Computed values

According to rev-vdW-DF2, PF on Rh(211) has a shortest P-Rh distance (adsorbate P, surface Rh) of 2.29 Å and an intra-adsorbate F–P bond length of 1.61 Å.